CdMnTi2C [P4/mmm, no. 123] by SevenNet-l3i5 (machine-learned potential) -> shear modulus (Hill average) 52.63 GPa, Young's modulus (Hill average) 140.8 GPa, elastic constant C11 254.9 GPa, elastic constant C12 66.72 GPa, elastic constant C13 112.8 GPa, elastic constant C33 204.8 GPa